formula  space group  system  method  substitutional energy [eV]
C1 Hf1 Ti1  Cmmm, orthorhombic  Zr_Ti center, 1 out of 8  PET-OMat-S (machine-learned potential)  0.30
Al1 Ga1 In1 N3  P3m1, trigonal  Ge_Al center, 1 out of 4  PBEsol  3.21